With GGA-PBEsol, we obtain for neutral V_Ba in double perovskite Ba₂CoWO₆ (30-atom supercell) (remark: doubtful) a D(E) averaged from about 0.4 eV below to about 0.4 eV above EF of 0.380 states/eV per atom and a spin polarization ratio near the Fermi energy of -74.24 %.

With GGA-PBE, we obtain for the AuAl (010) surface in P2₁/m (5.2-Å-thick slab) a D(E) averaged from about 0.4 eV below to about 0.4 eV above EF of 0.317 states/eV per atom.

With GGA-PBE, we obtain for IrCu₃Al₈ in C222 a D(E) averaged from about 0.4 eV below to about 0.4 eV above EF of 0.379 states/eV per atom.

Calculations on ordered Zr₀.₅Ti₀.₅Si₂ in Pm with LDA yield a D(E) averaged from about 0.4 eV below to about 0.4 eV above EF of 0.274 states/eV per atom.

Calculations on Pb_Ti (site 2 of 2) in Ti₂HfCN₂ in Imm2 (1 of 10 replaced) with r2SCAN+rVV10 yield a D(E) averaged from about 0.4 eV below to about 0.4 eV above EF of 0.337 states/eV per atom.

With GGA-PBE, we obtain for neutral Mg_La (18-fold site) in Mg₁₇La₂ in P6₃/mmc (38-atom supercell) a D(E) averaged from about 0.4 eV below to about 0.4 eV above EF of 0.455 states/eV per atom.

Calculations on Pt₃NiSi₄ in Pm with GGA-PBE yield a D(E) averaged from about 0.4 eV below to about 0.4 eV above EF of 0.282 states/eV per atom.

Calculations on B₂NAs in C2/m with vdW-DF-cx yield a D(E) averaged from about 0.4 eV below to about 0.4 eV above EF of 0.143 states/eV per atom.

Calculations on a neutral Al-on-Pt antisite in B2 PtAl in Pm-3m (32-atom cell) with LDA yield a D(E) averaged from about 0.4 eV below to about 0.4 eV above EF of 0.310 states/eV per atom.

With LDA, we obtain for NbW₂CN₂ in P3m1 a D(E) averaged from about 0.4 eV below to about 0.4 eV above EF of 0.291 states/eV per atom.

With LAK, we obtain for tetragonal YBa2Cu3O6 in P4/mmm a D(E) averaged from about 0.4 eV below to about 0.4 eV above EF of 0.227 states/eV per atom.

With GGA-PBE, we obtain for ordered Hf₀.₂₅Zr₀.₂₅Ti₀.₅N in Cmmm a D(E) averaged from about 0.4 eV below to about 0.4 eV above EF of 0.428 states/eV per atom.